Calculated properties

TaSi2 (space group P6222), Pt at the Ta position (PtTa)
functional: RPBE
remark: not checked against measurements
formation energy relative to the most stable Pt site in the extreme Ta-rich limit, where a native defect has zero formation energy: 3.33 eV
formation energy relative to the most stable Pt site in the extreme Si-rich limit, where a native defect has zero formation energy: 0.00 eV
defect formation energy relative to the lowest-energy Pt site, with chemical potentials halfway between their extremes: 0.52 eV

RuAl (space group Pm-3m), Pt on Al's site
functional: RPBE
remark: not checked against measurements
formation energy relative to the most stable Pt site in the extreme Ru-rich limit, where a native defect has zero formation energy: 1.02 eV
formation energy relative to the most stable Pt site in the extreme Al-rich limit, where a native defect has zero formation energy: 3.10 eV
defect formation energy relative to the lowest-energy Pt site, with chemical potentials halfway between their extremes: 2.06 eV

NiAl (space group Pm-3m), Pt at the Al position (PtAl)
functional: RPBE
remark: not checked against measurements
formation energy relative to the most stable Pt site in the extreme Ni-rich limit, where a native defect has zero formation energy: 0.03 eV
formation energy relative to the most stable Pt site in the extreme Al-rich limit, where a native defect has zero formation energy: 1.85 eV
defect formation energy relative to the lowest-energy Pt site, with chemical potentials halfway between their extremes: 0.94 eV

CoSi2 (space group Fm-3m), Pt at the Co position (PtCo)
functional: DFT (PBEsol)
remark: not checked against measurements
formation energy relative to the most stable Pt site in the extreme Co-rich limit, where a native defect has zero formation energy: 0.00 eV
formation energy relative to the most stable Pt site in the extreme Si-rich limit, where a native defect has zero formation energy: 0.00 eV
defect formation energy relative to the lowest-energy Pt site, with chemical potentials halfway between their extremes: 0.00 eV